- BiOsSe (010) (P2₁/c), 9.6 Å film: r²SCAN WF 4.56 eV
- AuTa₅ (100) (Cmmm), 6.9 Å film: HISS WF 4.28 eV
- Ga₂SrZn (010) (Cmcm), 10.6 Å film: BEEF-vdW WF 2.92 eV
- AuIrTi₄ (110) (P4/mmm), 6.4 Å film: PBEsol WF 4.09 eV
- Ca2PtAu (Amm2), (010) surface, 3.9 Å film: HSE06 WF 2.65 eV
- MnCo4 (I4/m), (100) surface, 8.2 Å film: PBEsol WF 4.56 eV
- ordered RhAs₀.₅Sb₀.₅ (001) (P2₁/c), 5.8 Å film: PBEsol WF 4.79 eV
- HfTiMnRh (P4mm), (110) surface, 4.4 Å film: r²SCAN (remark: doubtful) WF 4.09 eV
- Pb₃SeTe₂ (001) (Immm), 6.7 Å film: LAK WF 4.68 eV
- delafossite CuGaO₂ (101̄0) (R3̄m), 6.9 Å film: HISS+SOC (remark: doubtful) WF 5.91 eV
- Ti2MoAl3, (100) film, about 8 Å thick (on the ordered crystal's own axes): HSE06 WF 4.20 eV
- S₃SeSnTi, V_Se (q = 0) center (next to 2 Sn and 1 Ti) in a sheet, 36-atom cell: LDA (remark: doubtful) WF 5.71 eV
- Al₅V₄ (001) (I4/mmm), 7.1 Å film: HSE06 WF 4.33 eV
- CNbRuZr (112̄0) (P6̄m2), 6.2 Å film: HSE12s WF 3.46 eV
- Ag₃Ga₃Mg, thin (101̄1)-oriented layer, about 13 Å thick (on the ordered crystal's own axes), with Zn for the outermost Ag: SOGGA WF 4.16 eV
- ScTi2Ga4 (I4/mmm), (101) surface, 16.6 Å film: BEEF-vdW WF 4.59 eV